crystal	symmetry	method	remark	result	measured
Zn2NiV3O8	C2	r2SCAN+U	-	electron density of states mass 20 m_e; effective density of conduction states at 300 K 2.3e+21 per cm³; distance to the next conduction band of its spin 0.02 eV; hole mass 3.0 m_e; hole density of states mass 3.1 m_e; effective density of valence states at 300 K 1.4e+20 per cm³	-
Zr$_2$AlN	No. 194	r²SCAN	metallic, and in good metals electrons carry most of the heat	electronic thermal conductivity by Wiedemann Franz at 300 K 30 W/(m K); bulk over shear modulus 1.45; longitudinal sound speed 7.15 km/s; transverse sound speed 4.29 km/s; mean sound speed 4.74 km/s; Debye temperature 556 K; minimum lattice thermal conductivity 1.4 W/(m K)	-
HfPd9Bi2	P4/mmm	r²SCAN	-	absorption of a small sphere in water (400 to 700 nm) 12 μm²/μm³; absorption of a small sphere in water (700 to 1350 nm) 4.0 μm²/μm³	-
KAuF$_4$	No. 140	r²SCAN	-	energy above hull 0.0 meV/atom; cohesive energy 3.26 eV/atom; density 5.08 g/cm³; formation energy with spin-orbit coupling -1.985 eV/atom	density = 5.07 g/cm³ (KBrF4 type, powder, X-ray density)
Ta$_5$VFe$_4$	No. 123	r²SCAN	-	resistivity times mean free path along worst axis 25.7 ×10⁻¹⁶ Ω m²; spin polarisation of current 32 %	-
La$_3$Sn$_5$	No. 63	r²SCAN	-	mean Bader charge (La) 1.35 e; mean Bader charge (Sn) -0.81 e	-
NiB$_4$	No. 8	r²SCAN	-	wavelength (dip in reflectance) 610 nm; reflectance (dip in reflectance) 34 %	-
PrNdS$_2$F$_2$	No. 99	r²SCAN	-	mean electron mass 0.40 m_e	-
Ce$_3$NiPt$_2$In$_3$	No. 189	r²SCAN	-	magnetisation 0.16 T; spin polarisation at Fermi level 45 %	-
C$_4$H$_8$Li$_2$O$_8$	No. 2	r2SCAN+rVV10	-	elastic constant (C44) 13.8 GPa; elastic constant (C55) 25.5 GPa; elastic constant (C66) 15.7 GPa; elastic constant (C14) 3.9 GPa; elastic constant (C15) -18.4 GPa; elastic constant (C16) -5.9 GPa	-
YSc$_2$AlS$_6$	No. 146	r²SCAN	-	shear modulus 37.4 GPa; Young's modulus 98.3 GPa; Poisson ratio 0.31; density 3.12 g/cm³; hydrostatic bulk modulus 87.6 GPa; universal anisotropy index 0.28	-
Zr$_2$GeAs	No. 166	r²SCAN	-	states at the Fermi level 0.42 per eV per atom	-